{"formula": "clean NiSi(010) surface (indexed in Pnma with b as the shortest axis)", "case": "surface Si atom (bonded to 4 Ni and Si, and to Al of the adsorbate; 0.2 Å above the adsorbate-free surface's top heavy atom) beside intact adsorbed AlCl3, adsorption density 0.89 nm⁻²", "xc": "r2SCAN ΔSCF on r2SCAN+rVV10 geometries", "remark": "its lab check passed, but had no case like this; the thin slab distorts; the surface is metastable, as it has a lower form", "Si 2p3/2 binding energy (referenced to the Fermi level, calibrated to one measured line) [eV]": 98.88, "silicon 2p3/2 core-electron binding energy shift (ΔCEBE) from the same level in the substrate [eV]": -0.69, "initial-state Si 2p3/2 chemical shift referenced to the substrate signal [eV]": -0.67, "ΔBE_final(Si 2p3/2) vs. substrate peak [eV]": -0.02}
{"formula": "the aqueous cleavage of the Ge-Si bond of GeF3-SiH3 (a cluster model of SiGe) by water", "case": "3 further explicit waters, in pure water, associative path", "xc": "r2SCAN-D4/SMD//B3LYP-D4", "remark": "this method missed its lab check; ωB97M-V's barriers for Ge and SiGe are far above those from measured etch rates", "overall free-energy barrier ΔG‡ (25 °C, largest climb from the reactants or any earlier minimum) [kJ mol⁻¹]": 159.8, "per-bond log10 TST rate (rate in s⁻¹) in water alone at T = 25 °C": -15.2}